First-principles data

Within r2SCAN, monoclinic Mg2La2N2SO [Pm] (remark: doubtful) is found to have a hole mass (harmonic mean over directions) of 1.540 m_e.
A 2D form of orthorhombic SiSe [Cmc2_1] (3 layers) was studied in LDA, where its hole mass (harmonic mean over directions) equals 1.214 m_e.
Within r2SCAN, monoclinic Cd2Hg2SiGeSe8 [C2] (remark: doubtful) is found to have a hole mass (harmonic mean over directions) of 0.807 m_e.
triclinic Al3GaP2As2 [P-1] was studied in r2SCAN, where its hole mass (harmonic mean over directions) equals 0.208 m_e and its energy of mixing from Ga2PAs and Al2PAs in the P21/m structure equals -6.331 meV/atom.